DFT results

At the r2SCAN+U level, trigonal NaMnIO$_{6}$ in P312 shows an E$_{f}$ of -1.23 eV per atom.
At the DFT (r2SCAN) level, hexagonal LiHgAs in P6$_{3}$mc shows an E$_{f}$ of -0.35 eV per atom.
At the DFT (r2SCAN) level, Mn2ZnAl in Fm-3m shows an E$_{f}$ of -0.17 eV per atom.
According to DFT (PBE), orthorhombic RbGaH$_{2}$ in Pnma has an E$_{f}$ of -0.22 eV per atom.